Calculated properties

DFT-r2SCAN run on an O vacancy with added N near the interface of amorphous HfO2 on amorphous In2O3, 1.3 Å into the amorphous In2O3 from interface 1 (remark: one site in one model; the glass itself may hold the carrier; the passivant doesn't stay bonded at the defect; the defect moves or rebonds away from this site; includes a wider rearrangement of the stack; an unsure charge correction; the same calculation in HSE06 missed its lab check) finished: +5/+4 CTL referenced to the VBM of amorphous In₂O₃ = 0.72 eV